First-principles data

| Formula | Symmetry | System | Method | Remark | Result |
|---|---|---|---|---|---|
| palladium | #225 | ISF lying in the (111) plane | PBEsol on r2SCAN geometries | - | fault energy per unit area 167 mJ/m² |
| carbon | #227 | twinned slab bounded by two (111) twin boundaries three interplanar spacings apart, upper and lower faces combined | LDA on r2SCAN geometries | not checked against measurements | fault energy per unit area 216 mJ/m² |
| cadmium sulfide | #216 | four-layer hexagonal inclusion on (111), upper and lower faces combined | r2SCAN | not checked against measurements | fault energy per unit area -22.9 mJ/m²; unrelaxed fault energy -22.7 mJ/m² |
| intrinsic fault in the stacking of the (111) planes of a random zincblende Cd0.75Mg0.25Te alloy | - | solute atoms not allowed to segregate | r2SCAN | this method missed its lab check | SFE 6.2 mJ/m² |
| aluminum arsenide | #216 | ISF lying in the (111) plane, in-plane biaxial strain of +2% (positive = tensile) | HSE06 on r2SCAN geometries | not checked against measurements | fault energy per unit area 32.2 mJ/m² |
| indium arsenide | #216 | ISF lying in the (111) plane, 3% out-of-plane tensile strain, with work against the resulting constant stress counted in the energy | HSE06 on r2SCAN geometries | not checked against measurements; the cell has little or no gap | fault energy per unit area 22.2 mJ/m² |
| gallium phosphide | #216 | (110) antiphase boundary, after lateral rigid-body translation from the ideal structure, 2% in-plane biaxial tensile strain | HSE06 on r2SCAN geometries | not checked against measurements | fault energy per unit area 557 mJ/m² |
| gallium nitride | #216 | (112) antiphase boundary, rigidly shifted along the boundary plane from the ideal structure, averaged over two inequivalent boundaries | HSE06 on r2SCAN geometries | not checked against measurements; the two boundaries charge each other, so it depends on their spacing | fault energy per unit area 4084 mJ/m² |
| Ti | P63/mmc | extrinsic stacking fault on (0001) | LDA on r2SCAN geometries | not checked against measurements | fault energy per unit area 439 mJ/m² |
| I2 stacking fault on (0001) in a random wurtzite Al0.917Y0.083N alloy | - | solute atoms not allowed to segregate | HSE06 on r2SCAN geometries | the same calculation in r2SCAN missed its lab check | SFE 301 mJ/m² |
| indium nitride | #186 | I1 stacking fault on (0001) | HSE06 on r2SCAN geometries | not checked against measurements | fault energy per unit area 50.7 mJ/m² |
| Ru | Fm-3m | coherent twin boundary on (111) | PBEsol on r2SCAN geometries | not checked against measurements | fault energy per unit area -239 mJ/m² |
| aluminum antimonide | #216 | (110) antiphase boundary, after in-plane translation away from the ideal configuration, under 2% in-plane biaxial compression | r2SCAN | not checked against measurements | fault energy per unit area 475 mJ/m² |
| RuGa | #221 | (110) antiphase boundary, displacement vector 1/2[1-11], after lateral displacement from the ideal structure | r2SCAN | this method missed its lab check | fault energy per unit area 362 mJ/m² |
| GaAs | F-43m | intrinsic stacking fault on (111), under 2% compressive biaxial strain in the plane | PBEsol on r2SCAN geometries | not checked against measurements | fault energy per unit area 35.4 mJ/m² |
| silicon carbide | #186 | (6,2) 2SSF on (0001), 4H, Zhdanov sequence along the outward normal of the Si face | r2SCAN with an RPA correction | not checked against measurements | fault energy per unit area -10.7 mJ/m² |
| intrinsic fault in the stacking of the (111) planes of a random zincblende Cd0.75Zn0.25Te alloy | - | solute atoms not allowed to segregate | HSE06 on r2SCAN geometries | the same calculation in r2SCAN missed its lab check | SFE 10.9 mJ/m² |
| Ni3Si | Pm-3m | antiphase boundary on (001), with a shift of 1/2[110] | RPBE on r2SCAN geometries | the same calculation in r2SCAN missed its lab check | fault energy per unit area 549 mJ/m² |
| germanium | #227 | ISF lying in the (111) plane | r2SCAN with an RPA correction | - | fault energy per unit area 70.6 mJ/m² |
| zinc selenide | #216 | shifted antiphase boundary (APB) on the (110) plane, translated along the interface relative to the ideal geometry | PBEsol on r2SCAN geometries | not checked against measurements | fault energy per unit area 438 mJ/m² |
| Ir3Ta | #221 | (111) complex stacking fault, displacement vector 1/6[11-2] | PBEsol on r2SCAN geometries | the same calculation in r2SCAN missed its lab check | fault energy per unit area 834 mJ/m² |